First-principles data

half-Heusler TiPtGe (space group F-43m), Pb substituting for Ge, 1 in 8
functional: PET-OMat-S (machine-learned potential)
substitution energy: 1.40 eV

Al3As6B2Ga (space group P3m1), Si dopant on an As site (Si_As) (site 3 of 6), 1 in every 24 substituted
functional: r²SCAN
remark: doubtful: the moment doesn't fit the electron count, so bands are partly filled on this k-mesh
net spin moment of the cell: 0.540 μB
largest spin moment on one atom: 0.095 μB

BCrO4 (space group I-4)
functional: GGA-PBEsol
net moment: 0.17 μB/atom

CuInSn2 (space group P4/mmm), (110) slab, film thickness 9.1 Å
functional: HSEsol
calculated band gap: 0.00 eV

Ca2Cu4Ge3Zn (space group P-4m2), neutral Ge-on-Ca antisite (Ge_Ca), 30 atoms/cell
functional: r²SCAN
mean outward shift of the defect site's first shell of neighbours: -0.009 Å
largest shift of a host atom: 0.157 Å

Pt4RhV5 (space group P4/mmm), (110) slab, film thickness 3.8 Å
functional: r²SCAN
surface energy: 2.65 J/m2

GeIn2S (space group I-42d)
functional: TASK
hole mass (harmonic mean over directions): 0.199 m_e

PtRu3W2 (space group P1)
functional: GGA-PBEsol
density of states within about 0.4 eV of the Fermi level: 0.941 states/eV per atom

Mg2N2Zn (space group C2/m), neutral interstitial Cu atom (Cu_i), 40 atoms/cell
functional: GGA-PBEsol
remark: doubtful
calculated widest gap near the Fermi level: 0.378 eV

Ag2BeS4Sn (space group I-42m), (100) slab, film thickness 13.1 Å
functional: HISS
electron affinity: 4.35 eV

MgS2SeZn2 (space group Imm2), (100) slab, film thickness 3.9 Å
functional: HSE
ionization energy: 6.78 eV

Cr4Cu2CN (space group Pmm2)
functional: GGA-PBEsol
remark: doubtful: the average over energy may be far from the value at the Fermi level itself, and can even change the other way
density of states within about 0.4 eV of the Fermi level: 0.808 states/eV per atom

Ag3Al3Cu (space group R3)
functional: r²SCAN
bulk modulus: 108 GPa

CaF4Mg, (001)-cut slab, thickness t ≈ 8 Å (ordered-cell indices), Br substitution at the outermost F sites
functional: HSE
electron affinity: 2.07 eV

Ta2C (space group P-31m), (10-11) surface, 10.1 Å film
functional: HSE
work function: 3.16 eV

VOF (vanadium(III) oxyfluoride) (space group Pnma)
functional: PBEsol+DMFT
largest lasting moment of a d shell in the paramagnet: 1.971 μB
largest instantaneous moment of a d shell: 2.136 μB